Calculated properties

At the PBEsol ΔSCF on r2SCAN+rVV10 geometries level, a surface Zr atom (bonded to 6 O, and to Cl of the adsorbate; 1.5 Å below the adsorbate-free surface's top heavy atom) beside reacted SiMe3Cl (split into C3H9Si (on O) and Cl (on Zr)) on hydroxylated monoclinic ZrO2(-111), with 4.5 bridging OH per nm² (coverage 0.75 per nm²) (remark: its lab check passed, but had no case like this; its calibration, in a metal, may not carry over; other products may be lower; less sure for a transition metal in a compound) shows a binding energy Eb of the zirconium 3d5/2 level with respect to the vacuum level of the surface without adsorbates (calibrated to one measured line) of 185.53 eV.